DFT results

Formula; Symmetry; Functional; Mean atomic volume [A^3/atom]
Th2Ga2Te; R-3m; r2SCAN+rVV10; 26
Y2Ru2CP2; C2/m; r2SCAN; 16
TlSrMnCl6; P-3; r2SCAN+U+rVV10; 28
BaMg₂Se₄Zn; Cmcm; r2SCAN+rVV10; 24